Simulation summary

Within r2SCAN, against HSE06's band edges, As at the S position in AgBS2 (#122) is found to have an acceptor transition level relative to the valence band maximum of 1.42 eV and an ionization energy of the deepest defect level, measured from the nearer band edge of 1.42 eV.

Within HSE06, Au3Sm3Sb4 (#220) (remark: 4f levels left out) is found to have a calculated E_g of 0.91 eV.

Within r2SCANh, Ta8ScLu7O32 (#5) is found to have a volume per atom of 12.1 A^3/atom.

Within r²SCAN, Be8CrSi7As12P4 (#1) is found to have a volume per atom of 18.4 A^3/atom.

Sc2ON (#166) was studied in r2SCAN+rVV10, where its volume per atom equals 11.1 A^3/atom.

The (311) surface plane of Sn2ZrO6 (#60) was studied in r²SCAN, where its surface energy per unit area equals 1.39 J/m2.

Within a hydrogen-like model (on r2SCAN+rVV10's band mass), H at an interstitial site in ordered CdSnSb0.5As1.5 (#5) (remark: a hydrogen-like estimate) is found to have a donor ionisation energy E_C − E_D calculated with HSE06 of 0.00 eV and a deepest defect transition level measured from the nearer of the VBM and CBM (HSE06) of 0.00 eV.

Ta4Ti3Ra2O18 (#14) was studied in HSE06, where its calculated E_g equals 4.55 eV.

Within r²SCAN, a neutral missing N atom in Zr7N8 (#2) is found to have a net moment change per monovacancy (ΔM_vac) of 0.00 μ_B.

Within RPBE against the same mixture relaxed again, Cu2MgSiSe4 (Pmn21) (compare: mixture) is found to have a ΔE_RPBE vs. competing-phase mixture of 10 meV/atom.

The (101) surface plane of Al3Fe4Si (#229) (non-spin-polarized) was studied in r²SCAN, where its surface energy per unit area equals 2.48 J/m2.

Within PBEsol, the (100) surface of Mo5C2 (C2/c) is found to have a work function of 4.10 eV.